{"formula": "C13H9ClOS", "sg": "P2_1", "xc": "r2SCAN+rVV10", "mean Bader basin volume (C) [Å³]": 10.7, "mean Bader basin volume (H) [Å³]": 6.1, "mean Bader basin volume (O) [Å³]": 18.6, "mean Bader basin volume (S) [Å³]": 24.8, "mean Bader basin volume (Cl) [Å³]": 28.9}
{"formula": "In2Pt2RhY3Ge", "sg": "Amm2", "xc": "r²SCAN", "states at the Fermi level per eV per atom of its element (Y 4d)": 0.68, "states at the Fermi level per eV per atom of its element (Rh 4d)": 0.51, "states at the Fermi level per eV per atom of its element (Pt 5d)": 0.16, "states at the Fermi level per eV per atom of its element (In 5s)": 0.027, "states at the Fermi level per eV per atom of its element (In 5p)": 0.60, "states at the Fermi level per eV per atom of its element (Ge 4s)": 0.022}